ωB97M-V//ωB97X-D3(BJ) predicts that the gas-phase dissociation BMe3(AsH3)⁺ → BMe2(AsH3)⁺ + CH3 (remark: not checked against measurements) has a 0 K dissociation energy of 0.34 eV. ωB97M-V//ωB97X-D3(BJ) gives the gas-phase dissociation SiMe3(NCO)⁺ → SiMe2(NCO) + CH3⁺ (remark: not checked against measurements) a 0 K dissociation energy of 4.13 eV. ωB97M-V//ωB97X-D3(BJ) predicts that the gas-phase dissociation SiCpF3⁻ → SiF3⁻ + Cp (remark: not checked against measurements; the ion is at best metastable) has a 0 K dissociation energy of 0.66 eV. ωB97M-V//ωB97X-D3(BJ) predicts that the breakup of the free RhH(PF3)⁻ ion into separated RhH and PF3⁻ fragments (remark: not checked against measurements; unsure, as CCSD(T) disagrees) has a 0 K dissociation energy of 3.76 eV. ωB97M-V//ωB97X-D3(BJ) predicts that the gas-phase dissociation SnH3(OMe)⁺ → SnH2(OMe)⁺ + H (remark: not checked against measurements) has a 0 K dissociation energy of 1.30 eV. ωB97M-V//ωB97X-D3(BJ) gives the gas-phase dissociation Sn(SiMe3)Cl3⁺ → Sn(SiMe3)Cl2 + Cl⁺ (remark: not checked against measurements) a 0 K dissociation energy of 7.68 eV. ωB97M-V//ωB97X-D3(BJ) predicts that the gas-phase dissociation MoClBr3⁻ → MoBr3 + Cl⁻ (remark: not checked against measurements) has a 0 K dissociation energy of 2.79 eV. ωB97M-V//ωB97X-D3(BJ) gives the fragmentation of gaseous RuF(NH2)⁺ to Ru(NH2)⁺ and a neutral F atom (remark: not checked against measurements) a 0 K dissociation energy of 3.53 eV. ωB97M-V//ωB97X-D3(BJ) gives the gas-phase dissociation Ru(CO)4(thf)⁺ → Ru(CO)4⁺ + THF (thf: tetrahydrofuran) (remark: not checked against measurements) a 0 K dissociation energy of 1.32 eV. ωB97M-V//ωB97X-D3(BJ) gives the gas-phase dissociation CF3OCH3⁻ (in loosely held pieces) → CH3OCF2⁻ (rearranged) + F (parent molecule: methyl trifluoromethyl ether) (remark: not checked against measurements) a 0 K dissociation energy of 2.05 eV. ωB97M-V//ωB97X-D3(BJ) gives the gas-phase dissociation MoO2Cl(OEt)⁻ → MoOCl(OEt)⁻ + O (remark: not checked against measurements; unsure, as CCSD(T) disagrees) a 0 K dissociation energy of 6.52 eV. ωB97M-V//ωB97X-D3(BJ) gives the fragmentation of gaseous SiF2(NH2)2⁺ to SiF(NH2)2⁺ and a neutral F atom (remark: not checked against measurements) a 0 K dissociation energy of 3.58 eV. ωB97M-V//ωB97X-D3(BJ) predicts that the SeCl + CF3⁺ product channel in the gas-phase dissociation of Se(CF3)Cl⁺ (remark: not checked against measurements) has a 0 K dissociation energy of 1.82 eV. ωB97M-V//ωB97X-D3(BJ) predicts that the gas-phase dissociation HfCp2F⁺ → HfCp2⁺ + F (remark: not checked against measurements) has a 0 K dissociation energy of 6.33 eV. ωB97M-V//ωB97X-D3(BJ) gives the gas-phase dissociation MoMe(CO)2⁺ → Mo(CO)2⁺ + CH3 (remark: not checked against measurements) a 0 K dissociation energy of 2.23 eV. ωB97M-V//ωB97X-D3(BJ) predicts that the gas-phase dissociation InMe2(nPr)⁺ → InMe(nPr) + CH3⁺ (remark: not checked against measurements) has a 0 K dissociation energy of 4.91 eV. ωB97M-V//ωB97X-D3(BJ) predicts that the gas-phase dissociation GaMe(NHMe)⁺ → GaMe⁺ + NHMe (remark: not checked against measurements) has a 0 K dissociation energy of 3.41 eV. ωB97M-V//ωB97X-D3(BJ) predicts that the gas-phase dissociation Mo(CO)5(PF3)⁻ → Mo(CO)5⁻ + PF3 (remark: not checked against measurements) has a 0 K dissociation energy of 0.32 eV. ωB97M-V//ωB97X-D3(BJ) gives the fragmentation of gaseous CHF2CF2CHF2⁺ to CHF2CFCHF2⁺ and a neutral F atom (parent molecule: 1,1,2,2,3,3-hexafluoropropane) (remark: not checked against measurements) a 0 K dissociation energy of 2.89 eV. ωB97M-V//ωB97X-D3(BJ) predicts that the gas-phase dissociation ZnMe2⁺ → ZnMe + CH3⁺ (remark: not checked against measurements) has a 0 K dissociation energy of 3.88 eV. ωB97M-V//ωB97X-D3(BJ) gives the gas-phase dissociation CMe⁺ → C⁺ + CH3 (remark: not checked against measurements) a 0 K dissociation energy of 6.76 eV. ωB97M-V//ωB97X-D3(BJ) predicts that the gas-phase dissociation PHMe⁺ → PH⁺ + CH3 (remark: not checked against measurements) has a 0 K dissociation energy of 4.34 eV. ωB97M-V//ωB97X-D3(BJ) gives the gas-phase dissociation GeF4(OH2)⁻ (in loosely held pieces) → GeF3(OH2)⁻ (as loosely held pieces) + F (remark: not checked against measurements) a 0 K dissociation energy of 2.81 eV. ωB97M-V//ωB97X-D3(BJ) predicts that the gas-phase dissociation InMeI⁺ → InI⁺ + CH3 (remark: not checked against measurements) has a 0 K dissociation energy of 2.79 eV.